crystal  symmetry  system  theory  remark  result
zinc-blende CdTe  F-43m  vacancy of Te, net spin 1 μB at charge +1 and 0 μB at charge 0  HSE06 hybrid DFT  one charge is never the lowest (negative U)  (0/+) charge transition level above the VBM 0.62 eV; (0/+) charge transition level below the CBM 0.90 eV
atomic H adsorbed on Ni-terminated δ-Ni2Si(100) (axes b < a < c) precovered with 7.6 H per nm²  -  1.05 nm² cell  r2SCAN+rVV10//rev-vdW-DF2  the same calculation in rev-vdW-DF2 missed its lab check on clean surfaces  formation energy referenced to gas-phase H<sub>2</sub> -0.24 eV; ΔΔE_ads vs. clean surface (positive = weaker binding) 0.11 eV
zinc-blende SiGe  F-43m  interstitial vanadium (V, which isn't a vacancy), an ordered alloy, charge 0, spin 1/2, about C3v symmetry, nucleus: Ge with 4 Si at 2.40 to 2.48 Å and 1 V at 2.78 Å, 2.78 Å from the atom with the most spin, mean of 3 alike  HSE06 hybrid DFT  the ground state is unsure; the isotropic part lacks core polarization  isotropic ⁷³Ge hyperfine constant -1.31 MHz; ⁷³Ge anisotropic hf coupling A<sub>aniso</sub> (A∥ = A<sub>iso</sub> + 2A_aniso) -2.77 MHz
amorphous 2:1:3 indium-gallium-zinc oxide  -  O atom (bonded to 2 In and 2 Zn; 2.33 Å from the defect) at an O vacancy holding one H (charge -1; as H on metal; the missing O was bonded to 2 In and 2 Zn; nearest metals Zn at 1.7 Å, In at 1.8 Å, Zn at 2.0 Å, In at 2.4 Å and In at 3.5 Å)  r2SCAN meta-GGA  not checked against measurements; a learned potential made the glass; it may ionize in a larger cell; metals trap two of the electrons, and in HSE06 such forms are almost never as stable as charge +1; without the cell's charged background, about 0.2 eV higher per unit of positive charge; with the core hole its sign may differ  initial-state O 1s core-level shift (CLS) from the mean O binding energy in the defect-free film 0.20 eV; O 1s BE shift (initial state only, same atom, defective minus pristine) 0.24 eV